DFT results

AlIrMgTi in F-43m, no. 216, silicon incorporated on the aluminum sublattice, defect formation energy minimized over growth conditions / r2SCAN with HSE06 band edges / formation energy (EF = Eg/2): 0.92 eV
Li5O4Tl in P42/nmc, no. 137, magnesium incorporated on the lithium sublattice, 8f site at (0.12, 0.88, 0.25), most favorable growth conditions for the defect / r2SCAN with HSE06 band edges (remark: further charges may be stable) / formation energy (EF = Eg/2): -0.02 eV
alpha-O8W2Zr, erbium incorporated on the zirconium sublattice, defect formation energy minimized over growth conditions / r2SCAN with HSE06 band edges / formation energy (EF = Eg/2): 0.68 eV
Au2O4Sr in I41/a, no. 88, nitrogen incorporated on the oxygen sublattice, Δμ from equilibrium with the host's decomposition products / r2SCAN with HSE06 band edges / formation energy (EF = Eg/2): 3.52 eV
KP3Zn4 in R-3m, no. 166, aluminum incorporated on the zinc sublattice, Wyckoff 6c, x = 0, y = 0, z = 0.41, in the chemical potential limit that most favors the defect / r2SCAN with HSE06 band edges (remark: further charges may be stable) / formation energy (EF = Eg/2): 0.31 eV
α-FeP4, arsenic incorporated on the phosphorus sublattice, 4e position (0.07, 0.72, 0.86), grown under conditions most conducive to this defect / r2SCAN with HSE06 band edges / formation energy (EF = Eg/2): 0.20 eV
CdGeN2 in Pna21, Sb on Ge's site, in equilibrium with the phases into which the crystal would decompose / r2SCAN with HSE06 band edges / formation energy (EF = Eg/2): 1.02 eV
Ag2CdGeTe2Se2 in C2, Sr on Ag's site, in the growth that favours it most / r2SCAN+rVV10 with HSE06 band edges / formation energy (EF = Eg/2): 1.41 eV